DFT results

[HISS] HfTiC2, (100)-oriented film, approximately 10 Å thick, {110} in cubic notation, with niobium replacing the outermost titanium: workfunction = 3.76 eV
[DFT-HSE06] Hf2TaAu (#123), (1 1 0) face, t_film = 7.1 Å: workfunction = 4.23 eV
[DFT-PBEsol] Sc3Ru2IrAl3 (P-62m), (10-10) surface, 5.9 Å film: workfunction = 3.77 eV
[vdW-DF-cx] La5P4Sb (C2/m), (100) surface, 12.4 Å film: workfunction = 2.55 eV
[DFT-r2SCAN] Lu2Au2In (#127), (1 0 0) face, t_film = 3.9 Å: workfunction = 3.71 eV
[BEEF-vdW] Co3NiCu3 (#44), (0 1 0) face, t_film = 8.7 Å: workfunction = 4.81 eV
[DFT-HSE06] Mg2Rh (#63), (1 1 0) face, t_film = 12.4 Å: workfunction = 3.26 eV
[DFT-HSE06] Sc4CoPd2Zn (#166), (10-10) face, t_film = 6.6 Å: workfunction = 3.34 eV
[OFR2] BaPdAgZn (#160), (11-20) face, t_film = 6.7 Å: workfunction = 3.08 eV
[HSEsol] TaAu5 (#38), (0 1 0) face, t_film = 5.6 Å (remark: doubtful: the cells may differ in a second way, such as a distortion that only some of them made, so their differences needn't come from the stated change): workfunction = 5.10 eV
[DFT-r2SCAN] TiW8 (#139), (1 0 0) face, t_film = 9.5 Å: workfunction = 4.29 eV
[DFT-r2SCAN] Ti2PdCu2Zn2 (#166), (10-11) face, t_film = 3.6 Å (remark: doubtful): workfunction = 3.68 eV
[DFT-PBEsol] BaB6 (#221), (1 1 0) face, t_film = 9.0 Å: workfunction = 4.60 eV; vs expt.: BaB6 (Pm-3m): work function = 3.5 eV (thermionic emission)
[SG4] ZrCoSi (#62), (0 0 1) face, t_film = 10.6 Å: workfunction = 3.32 eV
[DFT (LDA)] Sr2AgAl (P21/m), (010) surface, 11.6 Å film: workfunction = 2.95 eV
[HSE12s] Ti2Al (#194), (10-10) face, t_film = 3.9 Å: workfunction = 3.98 eV
[DFT-HSE06] delafossite AgAlO2 (#166), (10-10) face, t_film = 6.7 Å: workfunction = 5.78 eV
[r2SCAN+SOC] ZrAuZn2 (#225), (1 1 0) face, t_film = 6.7 Å: workfunction = 4.25 eV
[DFT-PBEsol] AgZn2Ga (#160), (11-20) face, t_film = 8.7 Å: workfunction = 4.18 eV
[DFT-HSE06] Sc4RhPd2Ga (#166), (10-10) face, t_film = 4.0 Å: workfunction = 3.25 eV
[MS-B86bl] NbRhAl2, (110)-oriented film, ca. 8 Å thick, in the ordered crystal's own setting, outermost Al sites occupied by Ru: workfunction = 4.62 eV
[MS-B86bl] Sc4HfRu (#123), (1 1 0) face, t_film = 9.0 Å: workfunction = 3.27 eV
[DFT-PBEsol] Sr2IrGe (Amm2), (110) surface, 9.5 Å film: workfunction = 3.06 eV
[DFT (LDA)] Ca2Pd2In3, (110)-oriented film, thickness ≈ 8 Å, indices referred to the ordered cell: workfunction = 3.45 eV
[DFT (LDA)] NiSe2 (P-3m1), sheet, 3 layers: workfunction = 5.07 eV
[DFT (LDA)] AgNiO2, (100)-oriented film, thickness ≈ 10 Å, indices referred to the ordered cell: workfunction = 5.72 eV
[BEEF-vdW] Y6AuAg5 (#10), (0 0 1) face, t_film = 7.6 Å: workfunction = 3.46 eV
[DFT-PBEsol] Mg2NiAg (#123), (1 1 0) face, t_film = 10.8 Å: workfunction = 4.00 eV
[DFT-r2SCAN] Y2RuF2 (#139), (1 0 0) face, t_film = 12.2 Å: workfunction = 3.10 eV
[DFT-r2SCAN] Ca3RhSn3 (#12), (0 0 1) face, t_film = 14.2 Å: workfunction = 3.67 eV
[DFT-r2SCAN] Ta3Ru4Al (#166), (11-20) face, t_film = 8.7 Å: workfunction = 4.70 eV
[DFT (LDA)] CaLaNiCu (#38), (1 1 0) face, t_film = 7.1 Å: workfunction = 3.20 eV